Calculated properties

- CaAl2Si2-type BaCd2As2 (space group P-3m1), (0001) surface, ending in Cd over As: r2SCAN+rVV10 calculated surface gap 0.74 eV
- (100)-oriented In$_4$Bi$_2$S$_9$ surface (space group P2$_1$/m), top layer BiS$_3$, then BiIn: r2SCAN+rVV10 calculated surface gap 0.48 eV
- (101)-oriented AgTlTe surface (space group Pnma), top layer Tl, then Tl and Te: r2SCAN+rVV10 calculated surface gap 0.84 eV
- Zn2BeO3 (space group Imm2), (010) surface, ending in Zn over O: r²SCAN calculated surface gap 1.92 eV
- (001)-oriented Gd$_2$Si$_2$O$_7$ surface (space group P$\bar{1}$), top layer O, then O and O: r²SCAN calculated surface gap 4.00 eV
- (100)-oriented Ag$_2$TeO$_3$ surface (space group P2$_1$/c), top layer Ag$_2$O, then TeO: r²SCAN calculated surface gap 2.04 eV
- (40$\bar{1}$)-oriented Zr$_2$SeS$_3$ surface (space group C2/m), top layer Se, then S, Zr and S: r2SCAN+rVV10 calculated surface gap 0.92 eV
- beta-K2SO4-type ZnCs₂Cl₄ (100), Cl-terminated, with Cs beneath: r2SCAN+rVV10 calculated surface gap 5.02 eV
- (001)-oriented HoTeO$_3$Cl surface (space group Pnma), top layer Cl, then O: r²SCAN (remark: 4f levels left out) calculated surface gap 3.17 eV
- Ca2CoSbO6 (space group P21/c), (10-1) surface, ending in 2 O over O: r2SCAN+U calculated surface gap 1.18 eV
- (20$\bar{1}$)-oriented Sn$_2$GeF$_8$ surface (space group C2/m), top layer F, then F and 2 F: r2SCAN+rVV10 calculated surface gap 4.14 eV
- (01$\bar{1}$5)-oriented CaAg$_2$C$_2$O$_6$ surface (space group R$\bar{3}$), top layer O, then O and O: r²SCAN calculated surface gap 1.60 eV
- delafossite LaCuO2 (space group R-3m), (11-20) surface, ending in LaCuO2 over LaCuO2: r²SCAN calculated surface gap 2.22 eV
- rorisite (CaClF) (space group P4/nmm), (113) surface, ending in Cl over Ca: r²SCAN calculated surface gap 5.93 eV
- w-BN (space group P63mc), (11-20) surface, ending in BN over BN: r²SCAN calculated surface gap 4.36 eV
- (010)-oriented Sc$_2$TeSe$_2$ surface (space group Immm), top layer Sc$_2$TeSe$_2$, then Sc$_2$TeSe$_2$: r2SCAN+rVV10 calculated surface gap 0.90 eV
- NaMn(CN)3 (space group R-3), (01-12) surface, ending in Na (out of NaC) over N, C (out of NaC) and N: r²SCAN calculated surface gap 0.00 eV
- (102)-oriented GaBe$_2$CuS$_4$ surface (space group I$\bar{4}$2m), top layer 2 S, then CuBe$_2$GaS$_2$: r²SCAN calculated surface gap 1.67 eV
- (013)-oriented MoCoTeO$_6$ surface (space group P2$_1$2$_1$2), top layer a half-occupied layer of O, then a half-occupied layer of Te, O (out of CoO$_2$), a half-occupied layer of O, Mo, O, O, a half-occupied layer of O, CoO (out of CoO$_2$), a half-occupied layer of Te, CoO$_2$, a half-occupied layer of O and Mo: r2SCAN+U+rVV10 calculated surface gap 2.44 eV
- (001)-oriented GaHg$_2$AgS$_4$ surface (space group I$\bar{4}$2m), top layer a half-occupied layer of Hg, then 2 S: r²SCAN calculated surface gap 0.53 eV
- (010)-oriented BiMgBa$_2$Sb surface (space group Cmc2$_1$), top layer Ba, then Bi: r2SCAN+rVV10 calculated surface gap 0.99 eV
- (101)-oriented Fe$_2$Sr$_2$OSe$_2$F$_2$ surface (space group I4/mmm), top layer a half-occupied layer of Fe, then Se: r²SCAN calculated surface gap 0.64 eV
- (10$\bar{1}$)-oriented TiAl$_2$Ca$_3$O$_8$ surface (space group P2$_1$), top layer CaAl, then O: r²SCAN calculated surface gap 2.93 eV
- BaSb2O6 (space group P-31m), (10-10) surface, ending in half a plane of BaO2 over Sb: r²SCAN calculated surface gap 3.13 eV
- BaLaAgSe2S (space group Cmcm), (001) surface, ending in half a plane of BaAgS over Se: r2SCAN+rVV10 calculated surface gap 1.69 eV
- (11$\bar{2}$0)-oriented SnCuNd$_3$S$_7$ surface (space group P6$_3$), top layer a half-occupied layer of Cu$_2$Sn$_2$S$_2$, then 2 S: r²SCAN (remark: 4f levels left out) calculated surface gap 1.57 eV
- (100)-oriented Ti$_4$Bi$_2$O$_{11}$ surface (space group C2/c), top layer a half-occupied layer of BiO, then a half-occupied layer of O, a half-occupied layer of O, a half-occupied layer of BiO and Ti: r²SCAN calculated surface gap 2.45 eV
- Ba3SiI2 (space group Fddd), (001) surface, ending in half a plane of Ba over I: r2SCAN+rVV10 calculated surface gap 0.28 eV
- (112)-oriented tetragonal In$_2$S$_3$ surface, top layer a half-occupied layer of InS$_2$, then InS$_2$ and S: r²SCAN calculated surface gap 1.18 eV
- (10$\bar{1}$)-oriented LaBaBS$_4$ surface (space group P2$_1$/m), top layer B, then S: r²SCAN calculated surface gap 2.59 eV
- (001)-oriented RuYO$_4$ surface (space group P2$_1$/c), top layer RuO, then O: r²SCAN calculated surface gap 0.28 eV
- baddeleyite-type TiO2 (space group P21/c), (010) surface, ending in half a plane of O over O: r²SCAN calculated surface gap 2.70 eV